When O on C's site next to interstitial H in 3C-SiC (space group F-43m) (3C polytype, charge +1, C2v symmetry) is calculated with RPBE at r2SCAN's lattice, the average H–Si bond length (2 bonds of the defect H, 90-site supercell, single k-point) is 1.618 Å and the average O–Si bond length (2 bonds of the defect O, 90-site supercell, single k-point) is 1.746 Å.